{"formula": "CaLi₂Ge", "sg": "Fm3̄m, #225", "xc": "LDA", "volume [Å³/atom]": 17}
{"formula": "Mn2Fe2Ni", "sg": "Cm", "xc": "PBEsol", "volume [Å³/atom]": 10}
{"formula": "ordered Ca₃Sn₀.₅Si₀.₅O", "sg": "P4/mmm, #123", "xc": "rMS-RPBEl", "volume [Å³/atom]": 23}
{"formula": "AgYTeS", "sg": "Cmm2, #35", "xc": "BEEF-vdW", "volume [Å³/atom]": 26}
{"formula": "In₅AgSb", "sg": "I4mm, #107", "xc": "r2SCAN", "volume [Å³/atom]": 25}
{"formula": "Mg3RuPd2Sn3", "sg": "P-62m", "xc": "PET-MAD-S 1.6 (machine-learned potential)", "volume [Å³/atom]": 18}
{"formula": "Au₂NiMo", "sg": "P4mm, #99", "xc": "r2SCAN", "volume [Å³/atom]": 15}
{"formula": "Ca₂Sr₂S₃O", "sg": "Imm2, #44", "xc": "HSE06", "volume [Å³/atom]": 23}
{"formula": "BiHfCaSrO₆", "sg": "Cm, #8", "xc": "SevenNet-0 (machine-learned potential)", "volume [Å³/atom]": 15}
{"formula": "FeGaCu₂S₄", "sg": "C2, #5", "xc": "MACE-MPA-0 (machine-learned potential)", "volume [Å³/atom]": 19}
{"formula": "BiAgPd₃Ni₃", "sg": "Amm2, #38", "xc": "PBEsol", "volume [Å³/atom]": 14}
{"formula": "Ti2TaVO8", "sg": "Imm2", "xc": "MACE-MPA-0 (machine-learned potential)", "volume [Å³/atom]": 11}
{"formula": "ordered In₁.₂₅Ga₀.₂₅Al₀.₅NP", "sg": "Pm, #6", "xc": "r2SCAN", "volume [Å³/atom]": 18}
{"formula": "Nb4Mo3WB4", "sg": "Cm", "xc": "PET-MAD-S 1.6 (machine-learned potential)", "volume [Å³/atom]": 13}
{"formula": "Ni₅Pd₄Co₂", "sg": "C2/m, #12", "xc": "MACE-MPA-0 (machine-learned potential)", "volume [Å³/atom]": 13}
{"formula": "GaScO₃", "sg": "P6₃/mmc, #194", "xc": "r2SCAN", "volume [Å³/atom]": 11}